According to PBEsol on HSE06 geometries, the Ag_Zn–N_O pair in B4 ZnO (charge -1, spin 1/2, about C3v symmetry, nucleus: Zn with 4 O at 1.97 to 2.01 Å, 2.96 Å from the atom with the most spin) (remark: the isotropic part lacks core polarization) has an isotropic ⁶⁷Zn hyperfine coupling a of 0.60 MHz and an axial ⁶⁷Zn hyperfine coupling b (A∥ = a + 2b) of 0.28 MHz.